Computed values

Formula, Symmetry, System, Theory, Result
HfPt₂Se₅Te, P3m1, -1.5% biaxial strain in the (0001) plane, rev-vdW-DF2, average DOS within approximately ±0.2 eV of the Fermi level 0.129 states/eV per atom
Ti₃Ru, Immm, -, vdW-DF, average DOS within approximately ±0.2 eV of the Fermi level 1.123 states/eV per atom; avg. Fermi velocity v_F 2.611 10⁵ m/s